Formula  Symmetry  Case  Theory  Result
triclinic FeAl2Se3S  P1  for T = 300 K  r2SCAN  lattice thermal conductivity 7.2 W/(m K); isotopically pure lattice thermal conductivity 7.4 W/(m K); lattice thermal conductivity in 100 nm grains 3.6 W/(m K); lattice thermal diffusivity 4.6 mm²/s; isochoric heat capacity 1.58 MJ/(m³ K); heat capacity weighted anharmonic linewidth percent of frequency 0.98
rhombohedral NiFeO3  R3  for T = 600 K  r²SCAN+U  lattice thermal conductivity (a) 5.7 W/(m K); lattice thermal conductivity (b) 5.7 W/(m K); lattice thermal conductivity (c) 5.2 W/(m K)
monoclinic BaW2TeO9  P2_1  for T = 600 K  r2SCAN  lattice thermal conductivity (a) 0.93 W/(m K); lattice thermal conductivity (b) 1.1 W/(m K); lattice thermal conductivity (c) 0.77 W/(m K)
CaTaAsO6  P-31c  at 300 K  r2SCAN  lattice thermal conductivity (a) 7.0 W/(m K); lattice thermal conductivity (b) 7.0 W/(m K); lattice thermal conductivity (c) 3.5 W/(m K)